{"compound": "Ag2In2TeS3", "space_group": "C2", "method": "r2SCAN+rVV10", "crystal density [g/cm³]": 5.29, "E_compound − E_competing phases [meV per atom]": 41, "E_coh [eV/atom]": 3.38}
{"compound": "Sr3Pd3Sn", "space_group": "Cmcm", "method": "r2SCAN+rVV10", "crystal density [g/cm³]": 6.42, "E_compound − E_competing phases [meV per atom]": 47, "E_coh [eV/atom]": 3.91, "N(EF) [per eV per atom]": 0.51}
{"compound": "low-temperature Mn4Al11", "method": "r2SCAN meta-GGA", "crystal density [g/cm³]": 4.02, "E_compound − E_competing phases [meV per atom]": 9, "E_coh [eV/atom]": 3.72, "N(EF) [per eV per atom]": 0.30}
{"compound": "CuPt-ordered GaAlAs2", "method": "r2SCAN meta-GGA", "crystal density [g/cm³]": 4.49, "E_compound − E_competing phases [meV per atom]": 3, "E_coh [eV/atom]": 3.57}
{"compound": "SnSe2S", "space_group": "P21/m", "method": "r2SCAN+rVV10", "crystal density [g/cm³]": 4.92, "E_coh [eV/atom]": 3.19}
{"compound": "Pd13B2", "space_group": "P-1", "method": "r2SCAN meta-GGA", "crystal density [g/cm³]": 11.03, "E_compound − E_competing phases [meV per atom]": 18, "E_coh [eV/atom]": 4.55, "N(EF) [per eV per atom]": 0.72}
{"compound": "AgCd2AlO4", "space_group": "I-42m", "method": "r2SCAN meta-GGA", "crystal density [g/cm³]": 6.14, "E_compound − E_competing phases [meV per atom]": 92, "E_coh [eV/atom]": 4.11}
{"compound": "wurtzite-stannite Cu2CdSiSe4", "method": "r2SCAN+rVV10", "crystal density [g/cm³]": 5.48, "E_compound − E_competing phases [meV per atom]": -1, "E_coh [eV/atom]": 3.60}
{"compound": "AgMgGaTe3", "space_group": "Cm", "method": "r2SCAN meta-GGA", "crystal density [g/cm³]": 5.08, "E_compound − E_competing phases [meV per atom]": 29, "E_coh [eV/atom]": 2.92}
{"compound": "InAl2P3", "space_group": "Cc", "method": "r2SCAN+rVV10", "crystal density [g/cm³]": 3.30, "E_compound − E_competing phases [meV per atom]": 3, "E_coh [eV/atom]": 4.06}
{"compound": "ScTaB3", "space_group": "Cmcm", "method": "r2SCAN meta-GGA", "crystal density [g/cm³]": 8.24, "E_compound − E_competing phases [meV per atom]": 17, "E_coh [eV/atom]": 7.00, "N(EF) [per eV per atom]": 0.27}
{"compound": "orthorhombic Sr2Si", "space_group": "Pnma", "method": "r2SCAN meta-GGA", "crystal density [g/cm³]": 3.37, "E_compound − E_competing phases [meV per atom]": -35, "E_coh [eV/atom]": 3.22}